With B3LYP-D4/C-PCM with 12 explicit outer waters, we obtain for aqueous [MoO2(C6H5O3)(OH)(H2O)] (octahedral, singlet, ligand bound by 1 carbonyl O and 1 phenolic O; ligand, in any protonation state: maltolate) a mean bond length from Mo to the ligand's phenolic O of 2.041 Å, a mean bond length from Mo to the ligand's carbonyl O of 2.228 Å, a mean bond length ⟨Mo–O_oxo⟩ of 1.716 angstrom, an average Mo–OH bond length of 1.881 angstrom, an average Mo–Ow bond distance of 2.319 angstrom and a number of H-bonds donated to outer-shell waters of 3.